With r2SCAN, we obtain for a (010)-oriented orthorhombic HoMoB4 surface (Pbam, orthorhombic) a surface formation energy of 2.87 J m-2.

Calculations on monoclinic Sm2PtGe2 (C2/m, monoclinic) with PBEsol+DMFT at 600 K with a fixed double counting, paramagnetic (remark: 4f levels left out; 4f moments left out) yield a paramagnetic DMFT band gap of 0.0 eV, a DMFT mass enhancement 1/Z of 1.01, a γ_DMFT per f.u. of 8.6 mJ/(mol K²), an instantaneous local moment (DFT+DMFT) of 0.948 Bohr magnetons and a long-time local moment from DMFT of 0.04 Bohr magnetons.

With r²SCAN+U, we obtain for tetragonal KAgNi2F6 (P4/mmm, tetragonal) a magnetic moment of 0.00 μB per atom.

Calculations on orthorhombic BaGa2Te2Se2 (Cccm, orthorhombic) with r²SCAN+rVV10 yield a shear modulus G of 17 GPa and a tensile modulus of 42 GPa.

With r2SCAN, we obtain for tetragonal lithium manganese oxide a maximum on-site magnetic moment of 2.83 Bohr magnetons, a saturation magnetisation μ_0M_s of 0.00 T, a magnitude of the spin polarization at the Fermi level of 0.00 % and a lowest energy among non-FM spin configurations, referenced to FM of -83 meV per magnetic atom.

Calculations on tetragonal MnGaSi (P4/nmm, tetragonal) with r2SCAN yield a shear modulus G of 81 GPa and a tensile modulus of 198 GPa.

Calculations on a (102)-oriented tetragonal CaNi2GeSb surface (I4mm, tetragonal) (treated as non-magnetic) with r2SCAN yield a surface formation energy of 0.89 J m-2.

Calculations on tetragonal Sr5Ti5O13 (P4/m, tetragonal) with r2SCAN (remark: the magnetic order is undecided) yield a maximum on-site magnetic moment of 0.41 Bohr magnetons, a saturation magnetisation μ_0M_s of 0.16 T, a magnitude of the spin polarization at the Fermi level of 89 % and a lowest energy among non-FM spin configurations, referenced to FM of 2 meV per magnetic atom.